DFT results

DFT (PBEsol) run on RhZnSn [F4̄3m, #216], (110) surface plane, 6.4 Å thick film (remark: doubtful) finished: mean density of states in a window of roughly ±0.2 eV centred on EF = 0.711 states/eV per atom
HSE06 hybrid DFT run on Y₅Ge₃C [P6₃/mcm, #193], Si_Ge center, substitution level 1/12 (remark: doubtful: it includes the strain energy of another functional's geometry) finished: substitutional energy = 0.4 eV
DFT (PBEsol) run on SrAu₃Ag₂ [P6/mmm, #191], neutral v_Au center, calculated in a cell of 36 atoms finished: mean density of states in a window of roughly ±0.4 eV centred on EF = 0.361 states/eV per atom
LAK run on KNaGe₂As₂ [P3m1, #156], (112̄0) surface plane, 3.8 Å thick film finished: conduction band minimum below the vacuum level = 2.2 eV
r2SCAN meta-GGA run on Ru₂Co₄Cu [P3m1, #156], Al_Co center (site 6 of 8), 12.5% Al doping finished: mean density of states in a window of roughly ±0.4 eV centred on EF = 0.800 states/eV per atom, electron spin polarization in an energy window around EF = -35.70 %, net spin magnetic moment per cell = 11.95 Bohr magnetons, maximum local spin moment = 2.020 Bohr magnetons
r2SCAN meta-GGA run on Cr2GaC MAX phase [P63/mmc], Zr substituting for Ga, 12.5% Zr finished: unit-cell edge length a = 2.850 Å, unit cell dimension c = 12.62 Å, mean dopant–neighbour distance over the 12 closest atoms = 2.801 Å, atomic volume change ΔΩ/Ω0 = 1.927 %
SG4 run on LaAgGa₂Al [I4̄m2, #119], (100) surface plane, 6.4 Å thick film finished: surface energy per unit area = 1.4 J m⁻²
r2SCAN meta-GGA run on ScCoGe [P6̄2m, #189], (101̄0) surface plane, 22.0 Å thick film finished: surface energy per unit area = 2.2 J m⁻²